ZrCuGe (I4/mmm, tetragonal) was studied in r2SCAN+SOC, where its density of states within about 0.4 eV of the Fermi energy equals 0.331 states/eV per atom.

Within DFT (r2SCAN), the (100) ordered Ge$_{0.8}$Si$_{0.2}$ surface (C2/m, monoclinic) (5.7 Å thick hydrogen-passivated film) is found to have a valence band maximum below the vacuum level of 5.12 eV.